Computed values

At the DD-RSH-CAM level, hafnium on the germanium site (Hf_Ge) in ordered GeSe0.75S0.25 (P-1, #2) (an ordered alloy, on the 2i site with 1 S + 2 Se neighbours at a mean 2.53 Å) shows a nearest-neighbour Hf–S distance, charge state +2 of 2.60 Å, a Hf off-site displacement, q = +2 of 0.72 Å, a nearest-neighbour Hf–S distance, charge state +1 of 2.50 Å, a Hf off-site displacement, q = +1 of 0.44 Å, a nearest-neighbour Hf–S distance, charge state 0 of 2.45 Å and a Hf off-site displacement, q = 0 of 0.67 Å.
According to LDA, polar orthorhombic (Pca21) HfO2 with Sr on 3.12% of the cation sites and compensating vacancies on 1.56% of the O sites ((111) film at +1% biaxial strain, one quasi-random Hf31SrO63 cell) (remark: not checked against measurements) has a unit-cell edge length a of 5.214 Å, a cell parameter b of 5.003 Å and a lattice parameter c of 5.035 Å.
According to ωB97X-D3(BJ), gaseous RuO2(HCOO)(OH) has a molecular dipole moment of 2.63 D.
According to r2SCAN+rVV10, initially clean monoclinic HfO2(-111) with 5.3 O per nm² each replaced by 2 Br (1.31 nm² cell) (remark: a rebuilt layer, which a real surface needn't reach; from a provisional projection) has an average Hf-O back-bond ICOHP before surface modification (bonds that stay intact, surface Hf that receives 1 added Br) of -4.72 eV and a bond-averaged ICOHP for intact back bonds from surface Hf with 1 added Br to neighboring O, after modification of -4.72 eV.